DFT results

compound & space group & system & method & result & experiment \\
\hline
germanium telluride (GeTe) & #216 & - & rev-vdW-DF2 & ρ 4.425 g/cm³; mean nearest-neighbor separation 2.901 Å; cell parameter a 6.698 Å; shortest interatomic distance involving Ge 2.901 Å & GeTe (R3m): density 6.14 g/cm³ \\
CuTe2I & - & sheet & PBE+D3(BJ) & valence band maximum below the vacuum level 5.05 eV & - \\
BaSrCrBiO$_6$ & #216 & - & LDA+U & mean density of states in a window of roughly ±0.2 eV centred on E$_F$ 0.601 states/eV per atom; spin polarisation in the vicinity of the Fermi level 81.41 %; highest spin moment of any atom 1.533 μ_B & - \\
Mn$_3$Co$_3$Sn$_2$ & #115 & - & PBEsol & V/N 13.3 Å^3/atom & - \\